DFT results

1. InSb (F-43m) with Sn on 6.25% of the In sites (9.0×10²⁰ cm⁻³), periodic array of neutral dopants, at the undoped r2SCAN+rVV10 lattice, no spin-orbit coupling: LAK on r2SCAN geometries (remark: not checked against measurements; the sampled k-points may miss some valleys) Fermi level above the conduction band edge 0.941 eV
2. BN in the cubic F-43m structure with 1.56% of the N atoms replaced by O (1.3×10²¹ cm⁻³), periodic array of neutral dopants, at the undoped r2SCAN lattice, no spin-orbit coupling: LAK on r2SCAN geometries (remark: not checked against measurements) Fermi level above the conduction band edge (undoped host with as many electrons in rigid bands) 0.467 eV, density of states at the Fermi level (undoped host with as many electrons in rigid bands) 4.5e+21 per eV per cm³
3. InGaZnO4 (R3m) with Y on 11.1% of the Zn sites (1.4×10²¹ cm⁻³), crystal with Ga and Zn in separate layers, periodic array of neutral dopants, at the undoped r2SCAN lattice, no spin-orbit coupling: HSE06 on r2SCAN geometries (remark: not checked against measurements) Fermi level above the conduction band edge 1.348 eV
4. cubic SrTiO3 (Pm-3m) with Ta on 3.7% of the Ti sites (6.2×10²⁰ cm⁻³), periodic array of neutral dopants, at the undoped r2SCAN lattice, no spin-orbit coupling: LAK on r2SCAN geometries (remark: not checked against measurements; forms that distort the whole host were lower) Fermi level above the conduction band edge (undoped host with as many electrons in jellium) 0.109 eV
5. R3m-phase InGaZnO4 doped on the Zn site at Re/(Re + Zn) = 11.1 at.% (1.4×10²¹ Re atoms/cm³), crystal with Ga and Zn in separate layers, periodic array of neutral dopants, at the undoped r2SCAN lattice, site symmetry 1, no spin-orbit coupling: TASK on r2SCAN geometries (remark: not checked against measurements; another form is close in energy, and other methods may prefer it) Fermi level above the conduction band edge (undoped host with as many electrons in jellium) 1.261 eV
6. Cl-doped ZnSe (F-43m, 6.25% of Se sites substituted, 1.4×10²¹ cm⁻³), periodic array of neutral dopants, at the undoped r2SCAN lattice, no spin-orbit coupling: r²SCAN (remark: not checked against measurements; the sampled k-points may miss some valleys) Fermi level above the conduction band edge 1.338 eV
7. InAlP2 (P-4m2) with S on 6.25% of the P sites (1.4×10²¹ cm⁻³), ordered alloy, periodic array of neutral dopants, at the undoped r2SCAN lattice, no spin-orbit coupling: LAK on r2SCAN geometries (remark: not checked against measurements) Fermi level above the conduction band edge (undoped host with as many electrons in rigid bands) 0.358 eV, density of states at the Fermi level (undoped host with as many electrons in rigid bands) 7.4e+21 per eV per cm³
8. α-Ga2O3 (R-3c) doped with Ge on 6.25% of the Ga sites (2.6×10²¹ cm⁻³), periodic array of neutral dopants, at the undoped r2SCAN lattice, no spin-orbit coupling: TASK on r2SCAN geometries (remark: not checked against measurements) Fermi level above the conduction band edge (undoped host with as many electrons in jellium) 1.740 eV
9. R3m-phase InGaZnO4 doped on the Zn site at Ti/(Ti + Zn) = 25 at.% (3.1×10²¹ Ti atoms/cm³), crystal with Ga and Zn in separate layers, periodic array of neutral dopants, at the undoped r2SCAN lattice, site symmetry m, no spin-orbit coupling: LAK on r2SCAN geometries (remark: not checked against measurements; another form is close in energy, and other methods may prefer it) Fermi level above the conduction band edge (undoped host with as many electrons in rigid bands) 1.952 eV, density of states at the Fermi level (undoped host with as many electrons in rigid bands) 3.4e+21 per eV per cm³
10. Si3Ge (P-4m2) with Bi on 0.521% of the Si sites (1.9×10²⁰ cm⁻³), ordered alloy, periodic array of neutral dopants, site beside 2 Si and 2 Ge, at the undoped r2SCAN lattice, site symmetry mm2, no spin-orbit coupling: r²SCAN (remark: not checked against measurements; another form is close in energy, and other methods may prefer it) Fermi level above the conduction band edge (undoped host with as many electrons in rigid bands) 0.226 eV, density of states at the Fermi level (undoped host with as many electrons in rigid bands) 2.1e+21 per eV per cm³
11. I-doped ZnSe (F-43m, 6.25% of Se sites substituted, 1.4×10²¹ cm⁻³), periodic array of neutral dopants, at the undoped r2SCAN lattice, no spin-orbit coupling: r²SCAN (remark: not checked against measurements; the sampled k-points may miss some valleys) Fermi level above the conduction band edge 1.312 eV